{"formula": "Sr2RuNbO6", "sg": "P4/mmm, No. 123", "case": "+1% biaxial strain in the (001) plane", "xc": "DFT (PBE)", "lattice strain Δd/d0 of the (001) planes [%]": -0.444}
{"formula": "InGa2N3", "sg": "I-4m2, No. 119", "case": "-2% biaxial strain in the (001) plane", "xc": "DFT (PBEsol)", "lattice strain Δd/d0 of the (001) planes [%]": 2.230}
{"formula": "Co10B4CTe", "sg": "I422, No. 97", "case": "-3% biaxial strain in the (001) plane", "xc": "DFT (PBE)", "lattice strain Δd/d0 of the (001) planes [%]": 3.024}
{"formula": "sphalerite zinc(II) selenide", "case": "+1% biaxial strain in the (001) plane", "xc": "DFT (PBE)", "remark": "doubtful", "lattice strain Δd/d0 of the (001) planes [%]": -1.143}
{"formula": "CuF2", "sg": "P42/mnm", "case": "-1.2% biaxial strain in the (001) plane", "xc": "DFT (PBEsol)", "lattice strain Δd/d0 of the (001) planes [%]": 1.465}
{"formula": "BaPd2CTe", "sg": "P4mm, No. 99", "case": "-2% biaxial strain in the (001) plane", "xc": "DFT (PBEsol)", "lattice strain Δd/d0 of the (001) planes [%]": 2.442}
{"formula": "WGeSi", "sg": "I4mm, No. 107", "case": "-3% biaxial strain in the (001) plane", "xc": "DFT (PBEsol)", "lattice strain Δd/d0 of the (001) planes [%]": 1.552}
{"formula": "AlBN2", "sg": "P-4m2, No. 115", "case": "-1.2% biaxial strain in the (001) plane", "xc": "DFT-LDA", "lattice strain Δd/d0 of the (001) planes [%]": 0.790}
{"formula": "BaCo2Bi2O", "sg": "P4/mmm", "case": "-0.75% biaxial strain in the (001) plane", "xc": "DFT (PBE)", "lattice strain Δd/d0 of the (001) planes [%]": 1.022}
{"formula": "ordered SrHf0.5Ti0.5O3", "sg": "P4/m, No. 83", "case": "+0.75% biaxial strain in the (001) plane", "xc": "DFT (PBE)", "lattice strain Δd/d0 of the (001) planes [%]": -0.452}
{"formula": "t-lanthanum niobate", "case": "+1.5% biaxial strain in the (001) plane", "xc": "DFT (PBE)", "lattice strain Δd/d0 of the (001) planes [%]": -1.302}
{"formula": "dihafnium nitride", "sg": "P42/mnm, No. 136", "case": "+1.2% biaxial strain in the (001) plane", "xc": "DFT (PBEsol)", "lattice strain Δd/d0 of the (001) planes [%]": -0.591}
{"formula": "famatinite Cu3SbS4", "case": "-1% biaxial strain in the (001) plane", "xc": "r2SCAN meta-GGA", "lattice strain Δd/d0 of the (001) planes [%]": 1.238}
{"formula": "Pb2FeNbO6", "sg": "P4/mmm, No. 123", "case": "+1.2% biaxial strain in the (001) plane", "xc": "DFT (PBE)", "remark": "not the ground state", "lattice strain Δd/d0 of the (001) planes [%]": -1.318}
{"formula": "RhPtAl2", "sg": "P4/mmm, No. 123", "case": "-2.25% biaxial strain in the (001) plane", "xc": "DFT (PBEsol)", "lattice strain Δd/d0 of the (001) planes [%]": 4.423}
{"formula": "ordered Ba0.5Sr0.5HfO3", "sg": "P4/mmm, No. 123", "case": "-1% biaxial strain in the (001) plane", "xc": "DFT (PBEsol)", "lattice strain Δd/d0 of the (001) planes [%]": 0.462}